Simulation summary

PbI2, free-standing 2D crystal, biaxial in-plane strain ε = -0.5%
functional: DFT-r2SCAN
electron affinity χ: 3.72 eV

SnSeTe, free-standing 2D crystal, biaxial in-plane strain ε = +3%
functional: SCAN
electron affinity χ: 5.71 eV

Sb4SSeTe4, free-standing 2D crystal, uniaxial strain of -1% parallel to the shortest primitive vector
functional: HSE06@PBE
remark: doubtful
electron affinity χ: 3.89 eV

USbAsO6, free-standing 2D crystal, biaxial in-plane strain ε = +2%
functional: DFT-PBEsol
remark: doubtful
electron affinity χ: 4.25 eV

PuI3, free-standing 2D crystal
functional: BLYP+U
electron affinity χ: 3.81 eV

CdBr2, free-standing 2D crystal
functional: BLYP
electron affinity χ: 4.27 eV

Pb2SeTe, free-standing 2D crystal
functional: DFT (LDA)
remark: doubtful
electron affinity χ: 3.74 eV

CdSn5O6, sheet
functional: r2SCAN+rVV10
remark: doubtful
electron affinity χ: 3.31 eV

BiSbTe3, sheet
functional: r2SCAN+rVV10
electron affinity χ: 4.23 eV

HfSn2S6, free-standing 2D crystal
functional: SCAN
electron affinity χ: 5.61 eV

Ge2SeTe, free-standing 2D crystal
functional: sX-LDA
remark: doubtful
electron affinity χ: 3.59 eV

ZnCl2, sheet
functional: DFT (LDA)
electron affinity χ: 3.09 eV

Sb2S3, free-standing 2D crystal, using the Sb2Se3 cell parameters
functional: HSE06@PBE
electron affinity χ: 4.30 eV

TlF, sheet
functional: rVV10
electron affinity χ: 2.46 eV

GeSb2Te4, sheet
functional: DFT-r2SCAN
remark: doubtful: the k-points may have missed a band edge, or a crossing of bands
electron affinity χ: 4.60 eV

Ge2S3Se, free-standing 2D crystal, using the Sn2S3Se cell parameters
functional: DFT-HSE06
electron affinity χ: 5.81 eV